{"compound": "Ta2La3N5Se2(110) surface", "space_group": "I4/mmm", "system": "top layer a half layer of N, then La3Ta2NSe2, from the bulk band edges", "method": "r2SCAN meta-GGA", "ionization energy [eV]": 4.92}
{"compound": "ZnCdMg30O32(001) surface", "space_group": "P4/mmm", "system": "top layer Mg8O7, then O, from the bulk band edges", "method": "HSE06 hybrid DFT", "ionization energy [eV]": 5.45}
{"compound": "Sn2AgYS4(100) surface", "space_group": "P2/m", "system": "top layer a half layer of AgSn, then 2 S, from the bulk band edges", "method": "HSE06 hybrid DFT", "ionization energy [eV]": 4.10}
{"compound": "Ni2SiP4O14(001) surface", "space_group": "C2/c", "system": "top layer O, then O and P, from the bulk band edges", "method": "r²SCAN+U", "ionization energy [eV]": 9.64}
{"compound": "BaSr2Y6O12", "space_group": "P-6", "system": "(10-10) surface, ending in O over O and Sr, from the bulk band edges", "method": "HSE06 hybrid DFT", "ionization energy [eV]": 6.19}
{"compound": "β-NiB4O7(110) surface", "system": "top layer BO, then 3 O, from the bulk band edges", "method": "r²SCAN+U", "ionization energy [eV]": 7.46}
{"compound": "Cu2MgSiTeSe3", "space_group": "Cm", "system": "(110) surface, ending in half a plane of Mg over Te, from the bulk band edges", "method": "r2SCAN meta-GGA", "ionization energy [eV]": 5.16}
{"compound": "CaP4", "space_group": "P21/c", "system": "(001) surface, ending in Ca over P, from the bulk band edges", "method": "r2SCAN meta-GGA", "ionization energy [eV]": 3.83}
{"compound": "ordered Sr0.75Ca0.25CuO2(001) surface", "space_group": "Pmmm", "system": "top layer SrO, then CuO and CaO, from the bulk band edges", "method": "HSE06 hybrid DFT", "ionization energy [eV]": 3.89}
{"compound": "ordered Cd0.2Zn0.8Te0.8Se0.2(010) surface", "space_group": "Imm2", "system": "top layer Te, then Zn and CdSe, from the bulk band edges", "method": "HSE06 hybrid DFT", "ionization energy [eV]": 5.71}
{"compound": "TiAl2Ca3O8(100) surface", "space_group": "P2_1", "system": "top layer a half layer of O, then 2 O, from the bulk band edges", "method": "HSE06 hybrid DFT", "ionization energy [eV]": 7.16}
{"compound": "InCuGeSe4(001) surface", "space_group": "I-4", "system": "top layer a half layer of Ge, then 2 Se, from the bulk band edges", "method": "HSE06 hybrid DFT", "ionization energy [eV]": 5.80}